{"formula": "Ba₂CdPoO₆", "sg": "#225", "case": "As-on-Po substitution, substituted fraction x = 1/4", "xc": "r²SCAN+rVV10", "computed largest energy gap near the Fermi level [eV]": 1.252, "computed electronic gap between occupied and empty levels [eV]": 0.000}
{"formula": "LaH₂Cl", "sg": "#166", "xc": "r²SCAN+D3(BJ)", "electron band mass [m_e]": 2.57}
{"formula": "Mg₃Zn₃Se₄O₂", "sg": "#155", "xc": "DFT-r2SCAN", "volume [Å³/atom]": 20}
{"formula": "Hf3TiP4", "sg": "P3m1", "xc": "DFT-HSE06", "computed E_gap [eV]": 0.0}
{"formula": "Pb2SeTe", "sg": "Pmn21", "case": "(100) surface, 11.1 Å film", "xc": "DFT-r2SCAN", "ionization potential (IP) [eV]": 4.7}
{"formula": "Hf₂TiSe₆", "sg": "#12", "xc": "HSE06+D3", "average distance from Hf to its 6 nearest neighbors [Å]": 2.649}
{"formula": "Ge6C", "sg": "R3m", "case": "neutral Ge vacancy (site 4 of 12), 42-atom cell, C-rich", "xc": "SevenNet-l3i5 (machine-learned potential)", "E_f [eV]": 0.6}
{"formula": "Rb3CoH6", "sg": "Fm-3m", "case": "(110) surface, 8.9 Å film", "xc": "DFT-HSE06", "computed E_gap [eV]": 2.7}
{"formula": "MoAl₅", "sg": "#167", "case": "Zn-on-Mo substitution, Zn doping level: 25%", "xc": "DFT (LDA)", "electronic density of states near the Fermi level (within about 0.4 eV) [states/eV per atom]": 0.370}
{"formula": "zinc silicate-V", "xc": "SCAN+rVV10", "computed largest energy gap near the Fermi level [eV]": 2.857, "computed electronic gap between occupied and empty levels [eV]": 2.857, "experiment": "Zn2SiO4 (willemite, R-3): band gap = 5.4 eV"}
{"formula": "LaPdGa", "sg": "#187", "case": "Hg-on-Ga substitution, substituted fraction x = 1/12", "xc": "optB88-vdW", "electronic density of states near the Fermi level (within about 0.4 eV) [states/eV per atom]": 0.747}
{"formula": "MgZnGa", "sg": "C2/m", "case": "neutral Ga vacancy, 24-atom cell", "xc": "r²SCAN+SOC", "remark": "doubtful: a label or description may not fit the structure that was computed", "electronic density of states near the Fermi level (within about 0.4 eV) [states/eV per atom]": 0.283}
{"formula": "BSF", "sg": "#38", "case": "neutral S vacancy, 24-atom supercell, referenced to the pure elements", "xc": "r²SCAN+D3(BJ)", "remark": "doubtful: the cell, or its vacuum, may be too small for this result", "E_f [eV]": 4.1}
{"formula": "Cu₄TiSiSe₂Te₄", "sg": "#8", "xc": "PBEsol+DMFT", "largest paramagnetic-state d-shell local moment at long times [Bohr magnetons]": 0.069, "maximum instantaneous local moment of a d shell [Bohr magnetons]": 1.552, "ratio of the quasiparticle effective mass to the band mass": 1.021}
{"formula": "Ta₆TeS₃", "sg": "#38", "xc": "rev-vdW-DF2", "remark": "doubtful", "mixing energy relative to Ta₃Te₂ and Ta₃S₂ in the I4/mmm structure [meV atom⁻¹]": -3.301}
{"formula": "YScGa₆Al₄N₁₂", "sg": "#5", "xc": "rSCAN", "remark": "doubtful: it includes the strain energy of another functional's geometry", "mixing energy relative to YGa₃Al₂N₆ and ScGa₃Al₂N₆ in the C222 structure [meV atom⁻¹]": 2.409}
{"formula": "InGaZnO4", "sg": "R3m", "case": "Tl substituting for Zn, 1 in 4", "xc": "DFT-r2SCAN", "substitutional energy [eV]": 3.1}
{"formula": "BiSF", "sg": "P3m1", "case": "sheet, 1 layer", "xc": "mBEEF", "computed direct gap Eg,dir [eV]": 2.536}
{"formula": "MgAgSn", "sg": "I4/mmm", "case": "Au substituting for Ag, 1 in 10", "xc": "BEEF-vdW", "electronic density of states near the Fermi level (within about 0.4 eV) [states/eV per atom]": 0.379}
{"formula": "MgLaAgIn", "sg": "#216", "xc": "r²SCAN+SOC", "computed E_gap [eV]": 0.0}
{"formula": "Ag₂CdGeS₄", "sg": "#33", "case": "Ga-on-Cd substitution, substituted fraction x = 1/4", "xc": "DFT-r2SCAN", "substitutional energy [eV]": 1.0}
{"formula": "Ti₃MoCo₂Si₃", "sg": "#38", "xc": "r²SCAN+rVV10", "formation energy per atom [eV per atom]": -0.7}
{"formula": "(101) VSn₂ surface", "sg": "#140", "case": "4.1 Å thick film", "xc": "HSEsol", "electronic density of states near the Fermi level (within about 0.2 eV) [states/eV per atom]": 0.369}
{"formula": "willemite-II silicon nitride", "case": "S-on-N substitution, substituted fraction x = 1/16", "xc": "GFN1-xTB (tight binding)", "computed largest energy gap near the Fermi level [eV]": 3.068, "computed electronic gap between occupied and empty levels [eV]": 0.000, "experiment": "undoped Si3N4 (amorphous): band gap = 5.0 eV (approximate value)"}
{"formula": "(100) MgGaNO surface", "sg": "#29", "case": "8.4 Å thick film", "xc": "DFT-HSE06", "mean NN distance [Å]": 1.881, "slab thickness d between the centres of the outermost atoms [Å]": 6.658, "min. internuclear distance [Å]": 1.790}
{"formula": "(110) Nb₃SiN surface", "sg": "#63", "case": "6.3 Å thick film", "xc": "DFT-r2SCAN", "surface energy γ [J/m2]": 2.4}
{"formula": "MoPd₂", "sg": "#63", "xc": "DFT-PBEsol", "volume [Å³/atom]": 15}
{"formula": "LaMn3Ge2", "sg": "P63/mmc", "case": "(10-10) surface, 10.5 Å film", "xc": "DFT-PBEsol", "remark": "doubtful", "surface energy γ [J/m2]": 1.9}
{"formula": "CrTi₃TaC₅", "sg": "#160", "case": "Hf-on-Ti substitution (site 3 of 3), substituted fraction x = 1/12", "xc": "DFT-r2SCAN", "electronic density of states near the Fermi level (within about 0.4 eV) [states/eV per atom]": 0.283, "spin polarization near EF [%]": 38.22, "M_tot per cell [Bohr magnetons]": 8.963, "largest single-site spin moment (m_max) [Bohr magnetons]": 2.172}
{"formula": "Ti₃Ga", "sg": "#221", "xc": "DFT-PBEsol", "remark": "doubtful", "mean Fermi velocity ⟨vF⟩ [10⁵ m/s]": 2.037}
{"formula": "Bi2Se3", "sg": "P21/m", "case": "(100) surface, 7.2 Å film", "xc": "DFT-HSE06", "surface energy γ [J/m2]": 0.1}
{"formula": "Na₂HOBr", "sg": "#11", "case": "neutral Na vacancy (4-fold site), 30-atom host supercell", "xc": "DFT-r2SCAN", "average outward displacement of the defect's nearest neighbors [Å]": -0.171, "largest displacement magnitude among host-lattice atoms [Å]": 0.590}